Computed values

## ordered Si1.5Sn0.25Ge0.25C in Cm
rSCAN results
remark: doubtful: it includes the strain energy of another functional's geometry
mixing enthalpy with respect to P3m1 Si3C2Sn and P3m1 Si3C2Ge: 3.341 meV/atom